Within DFT-LDA, CSe2 in P42/mnm (started as P41212) is found to have an energy relative to the Pbcn phase of 10.70 meV/atom. Co5Cu2Ag7 in P4/mmm, No. 123 was studied in DFT-LDA (remark: doubtful: it includes the strain energy of another functional's geometry), where its formation energy per atom equals 0.42 eV/atom. Within HSE06 hybrid DFT, Ba4Zr3O10 in I4/mmm (at 8 GPa) is found to have a theoretical smallest direct gap of 4.942 eV. BAl3N2As2 in Cmm2, No. 35 was studied in r2SCAN meta-GGA, where its D(E) averaged from about 0.2 eV below to about 0.2 eV above EF equals 0.206 states/eV per atom.